DFT results

According to DFT (r2SCAN), the neutral point defect V_{Gd} in GdY7O12 (space group I2_12_12_1) (at the Gd-rich extreme) has an E_f of 13.49 eV.